DFT results

Crystal & System & Functional & Remark & Result \\
\hline
SiH(NMe2)3 adsorbed on bare MgO(100) & coverage 0.71 per nm², intact & r²SCAN+rVV10 & - & deformation energy of the surface 0.19 eV; deformation energy of the adsorbate 0.65 eV; interaction energy of the deformed adsorbate and surface -1.73 eV; nonlocal dispersion term of the adsorption energy -0.65 eV \\
TaF$_{5}$ precursor or reactant on an unpassivated monoclinic HfO$_{2}$($\bar{1}$11) surface & adsorbed without dissociation, 0.76/nm² & r²SCAN+rVV10 & at best metastable, as a reacted form is lower in r2SCAN+rVV10 & deformation energy of the surface 1.52 eV; deformation energy of the adsorbate 2.17 eV; interaction energy of the deformed adsorbate and surface -7.27 eV; nonlocal dispersion term of the adsorption energy -0.42 eV; zero-point energy change on adsorption 0.03 eV; highest harmonic wavenumber of the adsorbate 804 cm-1 \\
EtOH adsorbed on fluorinated bixbyite In2O3(111), with 10.1 F per nm² & adsorbed without dissociation, 0.56/nm² & r²SCAN+rVV10 & one of several forms of this termination; a bond of the surface opens & deformation energy of the surface 0.50 eV; deformation energy of the adsorbate 0.11 eV; interaction energy of the deformed adsorbate and surface -2.16 eV; nonlocal dispersion term of the adsorption energy -0.29 eV \\
Ni(100) with adsorbed CH$_{4}$ and no other surface species or termination layer & adsorbed without dissociation, 1.04/nm² & r²SCAN+rVV10 & - & deformation energy of the surface 0.06 eV; deformation energy of the adsorbate 0.03 eV; interaction energy of the deformed adsorbate and surface -0.28 eV; nonlocal dispersion term of the adsorption energy -0.15 eV; zero-point energy change on adsorption 0.00 eV; highest harmonic wavenumber of the adsorbate 3158 cm-1 \\
GaEt3 adsorbed on Ge(100)-(2×1), with one OH and one H on each dimer, and every OH on the same side of the row & adsorbed without dissociation, 0.78/nm² & r²SCAN+rVV10 & at best metastable, as a reacted form is lower in r2SCAN+rVV10 & deformation energy of the surface 0.14 eV; deformation energy of the adsorbate 0.19 eV; interaction energy of the deformed adsorbate and surface -1.52 eV; nonlocal dispersion term of the adsorption energy -0.48 eV \\
dicobalt hexacarbonyl tert-butylacetylene adsorbed on hydroxylated β-Ga2O3(010), with 5.8 terminal OH and 5.8 bridging OH per nm² & adsorbed without dissociation, 0.73/nm² & r²SCAN+rVV10 & - & deformation energy of the surface 0.08 eV; deformation energy of the adsorbate 0.04 eV; interaction energy of the deformed adsorbate and surface -1.12 eV; nonlocal dispersion term of the adsorption energy -0.66 eV \\
WCl$_{5}$ on unpassivated AlN(10$\bar{1}$0) & adsorbed without dissociation, 1.08/nm² & r²SCAN+rVV10 & at best metastable, as a reacted form is lower in r2SCAN+rVV10 & deformation energy of the surface 2.75 eV; deformation energy of the adsorbate 5.39 eV; interaction energy of the deformed adsorbate and surface -13.87 eV; nonlocal dispersion term of the adsorption energy -0.71 eV; zero-point energy change on adsorption 0.04 eV; highest harmonic wavenumber of the adsorbate 481 cm-1 \\
Ta(NtBu)(NEt2)3 adsorbed on bare wurtzite ZnO(10-10) & adsorbed without dissociation, 0.54/nm² & r²SCAN+rVV10 & - & deformation energy of the surface 1.07 eV; deformation energy of the adsorbate 3.26 eV; interaction energy of the deformed adsorbate and surface -7.48 eV; nonlocal dispersion term of the adsorption energy -1.32 eV \\